{"formula": "Bi2Li3Pr", "sg": "#164", "case": "electrons", "xc": "r2SCAN + SOC", "remark": "The undoped crystal's own electrons and holes change the coefficient by 10 μV/K or more up to 10²¹ per cm³ at 300 K, up to 10²¹ at 600 K and up to 10²¹ at 900 K, and the second set's often at heavier doping and lower temperature too. Those values hang on the overlap, and on giving electrons and holes the same relaxation time. r2SCAN can close a real gap. In the DFT code and without spin-orbit coupling, HSE06 gives these bands no gap", "Seebeck coefficient at 300 K (doping 1e+18 per cm³) [μV/K]": -13, "Seebeck coefficient at 300 K (doping 1e+19 per cm³) [μV/K]": -13, "Seebeck coefficient at 300 K (doping 1e+20 per cm³) [μV/K]": -17, "Seebeck coefficient at 300 K (doping 1e+21 per cm³) [μV/K]": -34}
{"formula": "AlIrTiZn", "sg": "#216", "case": "holes", "xc": "r2SCAN + SOC", "remark": "The undoped crystal's own electrons and holes change the coefficient by 10 μV/K or more up to 10¹⁹ per cm³ at 600 K and up to 10²⁰ at 900 K, and the second set's often at heavier doping and lower temperature too. Those values hang on the gap, and on giving electrons and holes the same relaxation time. HSE06 gives these bands a gap of 0.71 eV", "Seebeck coefficient at 300 K (doping 1e+18 per cm³) [μV/K]": 592, "Seebeck coefficient at 300 K (doping 1e+19 per cm³) [μV/K]": 398, "Seebeck coefficient at 300 K (doping 1e+20 per cm³) [μV/K]": 213, "Seebeck coefficient at 300 K (doping 1e+21 per cm³) [μV/K]": 96}
{"formula": "Cl3La2N", "sg": "#72", "case": "holes", "xc": "r2SCAN + SOC", "Seebeck coefficient at 300 K (doping 1e+18 per cm³) [μV/K]": 597, "Seebeck coefficient at 300 K (doping 1e+19 per cm³) [μV/K]": 401, "Seebeck coefficient at 300 K (doping 1e+20 per cm³) [μV/K]": 218, "Seebeck coefficient at 300 K (doping 1e+21 per cm³) [μV/K]": 102}
{"formula": "Ca4PdO6", "sg": "R-3c", "case": "electrons", "xc": "r2SCAN + SOC", "Seebeck coefficient at 300 K (doping 1e+18 per cm³) [μV/K]": -701, "Seebeck coefficient at 300 K (doping 1e+19 per cm³) [μV/K]": -503, "Seebeck coefficient at 300 K (doping 1e+20 per cm³) [μV/K]": -308, "Seebeck coefficient at 300 K (doping 1e+21 per cm³) [μV/K]": -136}
{"formula": "ZrW2O8", "sg": "P-3m1", "case": "electrons", "xc": "HSE06 + SOC", "Seebeck coefficient at 300 K (doping 1e+18 per cm³) [μV/K]": -510, "Seebeck coefficient at 300 K (doping 1e+19 per cm³) [μV/K]": -315, "Seebeck coefficient at 300 K (doping 1e+20 per cm³) [μV/K]": -147, "Seebeck coefficient at 300 K (doping 1e+21 per cm³) [μV/K]": -59}
{"formula": "IO5Rb3", "sg": "#63", "case": "electrons", "xc": "HSE06 + SOC", "Seebeck coefficient at 300 K (doping 1e+18 per cm³) [μV/K]": -417, "Seebeck coefficient at 300 K (doping 1e+19 per cm³) [μV/K]": -225, "Seebeck coefficient at 300 K (doping 1e+20 per cm³) [μV/K]": -76}
{"formula": "Ga2Se5", "sg": "C2/m", "case": "holes", "xc": "r2SCAN + SOC", "Seebeck coefficient at 300 K (doping 1e+18 per cm³) [μV/K]": 526, "Seebeck coefficient at 300 K (doping 1e+19 per cm³) [μV/K]": 332, "Seebeck coefficient at 300 K (doping 1e+20 per cm³) [μV/K]": 171, "Seebeck coefficient at 300 K (doping 1e+21 per cm³) [μV/K]": 56}
{"formula": "La3CuGeS7", "sg": "P63", "case": "electrons", "xc": "r2SCAN + SOC", "Seebeck coefficient at 300 K (doping 1e+18 per cm³) [μV/K]": -561, "Seebeck coefficient at 300 K (doping 1e+19 per cm³) [μV/K]": -365, "Seebeck coefficient at 300 K (doping 1e+20 per cm³) [μV/K]": -186, "Seebeck coefficient at 300 K (doping 1e+21 per cm³) [μV/K]": -65}
{"formula": "OsSbSe", "sg": "#14", "case": "holes", "xc": "r2SCAN + SOC", "remark": "The undoped crystal's own electrons and holes change the coefficient by 10 μV/K or more up to 10¹⁸ per cm³ at 900 K, and the second set's often at heavier doping and lower temperature too. Those values hang on the gap, and on giving electrons and holes the same relaxation time. r2SCAN usually makes a gap too narrow. HSE06 gives these bands a gap of 1.63 eV", "Seebeck coefficient at 300 K (doping 1e+18 per cm³) [μV/K]": 628, "Seebeck coefficient at 300 K (doping 1e+19 per cm³) [μV/K]": 432, "Seebeck coefficient at 300 K (doping 1e+20 per cm³) [μV/K]": 252, "Seebeck coefficient at 300 K (doping 1e+21 per cm³) [μV/K]": 100}
{"formula": "ZnTa2O6", "sg": "P42/mnm", "case": "electrons", "xc": "HSE06 + SOC", "Seebeck coefficient at 300 K (doping 1e+18 per cm³) [μV/K]": -678, "Seebeck coefficient at 300 K (doping 1e+19 per cm³) [μV/K]": -480, "Seebeck coefficient at 300 K (doping 1e+20 per cm³) [μV/K]": -282, "Seebeck coefficient at 300 K (doping 1e+21 per cm³) [μV/K]": -98}
{"formula": "Ag2BaSSiTe3", "sg": "#8", "case": "holes", "xc": "r2SCAN + SOC", "remark": "The undoped crystal's own electrons and holes change the coefficient by 10 μV/K or more up to 10¹⁸ per cm³ at 900 K, and the second set's often at heavier doping and lower temperature too. Those values hang on the gap, and on giving electrons and holes the same relaxation time. r2SCAN usually makes a gap too narrow. HSE06 gives these bands a gap of 1.28 eV", "Seebeck coefficient at 300 K (doping 1e+18 per cm³) [μV/K]": 387, "Seebeck coefficient at 300 K (doping 1e+19 per cm³) [μV/K]": 198, "Seebeck coefficient at 300 K (doping 1e+20 per cm³) [μV/K]": 62, "Seebeck coefficient at 300 K (doping 1e+21 per cm³) [μV/K]": 37}
{"formula": "CaGe2O7Zr", "sg": "#5", "case": "holes", "xc": "r2SCAN + SOC", "Seebeck coefficient at 300 K (doping 1e+18 per cm³) [μV/K]": 688, "Seebeck coefficient at 300 K (doping 1e+19 per cm³) [μV/K]": 490, "Seebeck coefficient at 300 K (doping 1e+20 per cm³) [μV/K]": 296, "Seebeck coefficient at 300 K (doping 1e+21 per cm³) [μV/K]": 134}
{"formula": "F6OZn4", "sg": "#137", "case": "electrons", "xc": "HSE06 + SOC", "Seebeck coefficient at 300 K (doping 1e+18 per cm³) [μV/K]": -378, "Seebeck coefficient at 300 K (doping 1e+19 per cm³) [μV/K]": -190, "Seebeck coefficient at 300 K (doping 1e+20 per cm³) [μV/K]": -57}
{"formula": "O4PRbSr", "sg": "#62", "case": "electrons", "xc": "r2SCAN + SOC", "Seebeck coefficient at 300 K (doping 1e+18 per cm³) [μV/K]": -391, "Seebeck coefficient at 300 K (doping 1e+19 per cm³) [μV/K]": -201, "Seebeck coefficient at 300 K (doping 1e+20 per cm³) [μV/K]": -62}
{"formula": "Ba6Te2Se3S", "sg": "C2/m", "case": "electrons", "xc": "r2SCAN + SOC", "Seebeck coefficient at 300 K (doping 1e+18 per cm³) [μV/K]": -496, "Seebeck coefficient at 300 K (doping 1e+19 per cm³) [μV/K]": -300, "Seebeck coefficient at 300 K (doping 1e+20 per cm³) [μV/K]": -126, "Seebeck coefficient at 300 K (doping 1e+21 per cm³) [μV/K]": -30}
{"formula": "ordered Hf0.5Ti0.5O2", "sg": "#1", "case": "holes", "xc": "HSE06 + SOC", "Seebeck coefficient at 300 K (doping 1e+18 per cm³) [μV/K]": 695, "Seebeck coefficient at 300 K (doping 1e+19 per cm³) [μV/K]": 497, "Seebeck coefficient at 300 K (doping 1e+20 per cm³) [μV/K]": 302, "Seebeck coefficient at 300 K (doping 1e+21 per cm³) [μV/K]": 130}
{"formula": "SiSeS", "sg": "Ima2", "case": "holes", "xc": "HSE06 + SOC", "Seebeck coefficient at 300 K (doping 1e+18 per cm³) [μV/K]": 634, "Seebeck coefficient at 300 K (doping 1e+19 per cm³) [μV/K]": 437, "Seebeck coefficient at 300 K (doping 1e+20 per cm³) [μV/K]": 248, "Seebeck coefficient at 300 K (doping 1e+21 per cm³) [μV/K]": 86}
{"formula": "Ge3LaTi", "sg": "#194", "case": "holes", "xc": "HSE06 + SOC", "Seebeck coefficient at 300 K (doping 1e+18 per cm³) [μV/K]": -10, "Seebeck coefficient at 300 K (doping 1e+19 per cm³) [μV/K]": -10, "Seebeck coefficient at 300 K (doping 1e+20 per cm³) [μV/K]": -9, "Seebeck coefficient at 300 K (doping 1e+21 per cm³) [μV/K]": 1}
{"formula": "Au2BaO4", "sg": "#88", "case": "electrons", "xc": "HSE06 + SOC", "remark": "The electrons are so heavy that they may hop rather than move in bands, which the calculation assumes", "Seebeck coefficient at 300 K (doping 1e+18 per cm³) [μV/K]": -722, "Seebeck coefficient at 300 K (doping 1e+19 per cm³) [μV/K]": -524, "Seebeck coefficient at 300 K (doping 1e+20 per cm³) [μV/K]": -326, "Seebeck coefficient at 300 K (doping 1e+21 per cm³) [μV/K]": -132}
{"formula": "AuBaLaSe2Te", "sg": "#63", "case": "electrons", "xc": "HSE06 + SOC", "Seebeck coefficient at 300 K (doping 1e+18 per cm³) [μV/K]": -519, "Seebeck coefficient at 300 K (doping 1e+19 per cm³) [μV/K]": -322, "Seebeck coefficient at 300 K (doping 1e+20 per cm³) [μV/K]": -137, "Seebeck coefficient at 300 K (doping 1e+21 per cm³) [μV/K]": -30}
{"formula": "ordered SbTe0.5S2.5", "sg": "#63", "case": "holes", "xc": "r2SCAN + SOC", "remark": "The undoped crystal's own electrons and holes change the coefficient by 10 μV/K or more up to 10¹⁹ per cm³ at 600 K and up to 10²⁰ at 900 K, and the second set's often at heavier doping and lower temperature too. Those values, of which some even have their sign reversed, hang on the gap, and on giving electrons and holes the same relaxation time. r2SCAN usually makes a gap too narrow. HSE06 gives these bands a gap of 0.65 eV", "Seebeck coefficient at 300 K (doping 1e+18 per cm³) [μV/K]": 554, "Seebeck coefficient at 300 K (doping 1e+19 per cm³) [μV/K]": 360, "Seebeck coefficient at 300 K (doping 1e+20 per cm³) [μV/K]": 186, "Seebeck coefficient at 300 K (doping 1e+21 per cm³) [μV/K]": 39}
{"formula": "CaGa4O7", "sg": "#15", "case": "electrons", "xc": "HSE06 + SOC", "Seebeck coefficient at 300 K (doping 1e+18 per cm³) [μV/K]": -368, "Seebeck coefficient at 300 K (doping 1e+19 per cm³) [μV/K]": -181, "Seebeck coefficient at 300 K (doping 1e+20 per cm³) [μV/K]": -53}
{"formula": "Be2La2O5", "sg": "#15", "case": "electrons", "xc": "r2SCAN + SOC", "Seebeck coefficient at 300 K (doping 1e+18 per cm³) [μV/K]": -669, "Seebeck coefficient at 300 K (doping 1e+19 per cm³) [μV/K]": -471, "Seebeck coefficient at 300 K (doping 1e+20 per cm³) [μV/K]": -276, "Seebeck coefficient at 300 K (doping 1e+21 per cm³) [μV/K]": -102}
{"formula": "diopside (CaMgO6Si2)", "case": "electrons", "xc": "r2SCAN + SOC", "Seebeck coefficient at 300 K (doping 1e+18 per cm³) [μV/K]": -393, "Seebeck coefficient at 300 K (doping 1e+19 per cm³) [μV/K]": -203, "Seebeck coefficient at 300 K (doping 1e+20 per cm³) [μV/K]": -63}